crystal & space group & case & method & remark & work function φ [eV] \\
\hline
NbMo$_2$Se$_4$Te$_2$ & - & tungsten replacing molybdenum (next to 6 Se) in a sheet, on 1 of 6 sublattice sites & r2SCAN & doubtful: the cells may differ in a second way, such as a distortion that only some of them made, so their differences needn't come from the stated change & 5.39 \\
ScAg$_4$(110) surface & I4/m & 4.6 Å thick layer & HSE06 & - & 3.95 \\
Y$_3$Au$_2$Zn(110) surface & P4/mmm & 7.5 Å thick layer & HSEsol & - & 3.48 \\
AuIn$_2$Sn$_2$Sb(11$\bar{2}$0) surface & R$\bar{3}$m & 8.1 Å thick layer & HSE06 & - & 4.36 \\
MoPd$_2$(001) surface & Cmcm & 11.1 Å thick layer & r2SCAN & - & 4.95 \\
HfAs(001) surface & Cmcm & 4.4 Å thick layer & BEEF-vdW & - & 4.39 \\
MoSi2-type Au$_2$Al(101) surface & - & 15.6 Å thick layer & HISS & - & 4.79 \\
TaNbN$_2$(10$\bar{1}$0) surface & P$\bar{6}$2m & 14.6 Å thick layer & r2SCAN+SOC & - & 4.37 \\
Ca$_6$Pd$_2$Ge(10$\bar{1}$0) surface & P$\bar{6}$2m & 20.1 Å thick layer & HSE06 & - & 2.76 \\
HfRuFeGa(110) surface & F$\bar{4}$3m & 4.3 Å thick layer & r2SCAN & - & 3.94 \\
YNiO3 & Pnma & (100) surface, 11.0 Å film & r2SCAN & - & 5.66 \\
Ir3Rh & I4/mmm & (100) surface, 7.6 Å film & r2SCAN & - & 5.53 \\
GaAl$_5$(10$\bar{1}$0) surface & P$\bar{3}$m1 & 9.9 Å thick layer & r2SCAN & - & 4.24 \\
FeCo5Ga6 & Immm & (001) surface, 12.0 Å film & r2SCAN & - & 4.90 \\
Y$_2$Cu$_6$Al(11$\bar{2}$0) surface & P$\bar{3}$m1 & 10.7 Å thick layer & r2SCAN & - & 4.21 \\
Ti$_2$Ni$_2$GeSi(010) surface & Pmc2$_1$ & 21.1 Å thick layer & r2SCAN-L & - & 3.85 \\